Formula	System	Functional	Remark	Transition level below conduction band (0/-2) [eV]	Transition level above valence band (0/-2) [eV]
interstitial O in amorphous InGaZnO4 (cooled at 270 K/ps)	at a site where it rests at charge 0 as a peroxide ion, with O bonded to Ga at 1.90 Å, Ga at 2.04 Å, and O bonded to In at 2.31 Å, Zn at 2.31 Å, In at 2.63 Å	HISS	a learned potential made the glass; not checked against measurements, and a related check on crystals missed; one site in one model	1.35	2.01